First-principles data

compound	symmetry	system	method	remark	result
NaYZr₂O₆	Amm2	pressurized to 3 GPa	r2SCAN+D3(BJ)	-	hole effective mass m_h* harmonically averaged over directions 1.657 m0
HgGeO₃	R32	-	PBEsol	-	volume per atom 11.8 A^3/atom
TaNb₃C₂N₂	Cm	uniaxial strain ∥ [010]: +2%	PET-OMat-S (machine-learned potential)	-	volume per atom 13.1 A^3/atom
Fe₄Co₃Pt	P4/mmm	using the Fe₄Co₃Ni cell parameters	PBEsol	-	magnetization M 2.05 μB per atom
TiS₂	P-3m1	-	LDA	-	minimum optical phonon frequency ω_min at the Γ point (imaginary modes negative) 177.8 1/cm
tetragonal PbTiO3	P4mm	+2% biaxial strain in the (110) plane	PBEsol	-	out-of-plane strain ε_⊥ for the (110) orientation -1.025 %
Cr₃Se₄	-	freestanding sheet, uniaxial Δa/a_0 = -1%, with a the shortest lattice vector	PBEsol	-	magnetization M 1.43 μB per atom
AuCl	P4₂/ncm	-	HSE06@PBE	-	theoretical electronic band gap 2.83 eV
beta-Ga₂O₃	-	biaxially strained by +1.5% in the (010) plane	PBEsol	-	E(ε) − E(0) 4.784 meV atom⁻¹; average in-plane normal stress (+ tensile, − compressive) 5.038 GPa
Pb₅S₂Se₂Te	I4mm	ordered I4mm structure with 40% unlike-atom pairs	PBEsol	-	ΔE relative to the I4mm ordered structure (60% unlike pairs) 4.252 meV atom⁻¹
Fe₂Co₆NiSi₃	I4/mmm	uniaxial strain ∥ [100]: -2%	MACE-MPA-0 (machine-learned potential)	-	E(ε) − E(0) 2.104 meV atom⁻¹; uniaxial stress σ (positive in tension) -2.685 GPa
NiO2	-	sheet	PW91	without LO-TO splitting	ω_max(Γ) 641 1/cm
HfZr2GeO8	Imm2	-	PBEsol	-	CBM effective mass 0.62 m0
Cs2Pb2Cl3I3	Pmm2	at 1 GPa	PBE	-	lattice parameter a 5.931 angstrom; unit cell dimension b 8.404 angstrom; cell parameter along the c axis 8.575 angstrom; density 4.536 g/cc; average distance from each atom to its closest neighbor 3.091 angstrom; d_min(I–first shell) 3.051 angstrom
Mg₂Cd₄S₃Se₃	P3m1	-	r²SCAN	-	hole effective mass m_h* harmonically averaged over directions 0.469 m0
Cd₂BiCl	R3m	-	PBE	doubtful	cell parameter along the c axis 21.24 angstrom